Simulation summary

Within DFT-PBE, antifluorite Mg2Sn [Fm-3m] (at 1 GPa) is found to have an electronic density of states near the Fermi level (within about 0.2 eV) of 0.074 states/eV per atom.
Within revTPSS, TaWCSi [R3m] is found to have a theoretical energy gap of 0.0 eV.
In3P2As [I-4m2] ((100)-plane biaxial strain: +1.6%, cell clamped out of plane) was studied in GFN1-xTB (tight binding), where its ΔE vs. the undeformed cell equals 5.867 meV per atom and its mean biaxial stress (tension positive) equals 2.104 GPa.
SnHg2Se4 [I-4] (biaxially strained by -2% in the (001) plane) was studied in DFT-PBE, where its theoretical energy gap equals 0.2 eV.